Calculated properties

| Crystal | Space group | Functional | Mean Bader basin volume (Sc) [Å³] | Mean Bader basin volume (Mg) [Å³] | Mean Bader basin volume (Pd) [Å³] |
|---|---|---|---|---|---|
| Sc4MgPd5 | P4/mmm | DFT-r2SCAN | 10.8 | 5.8 | 25.1 |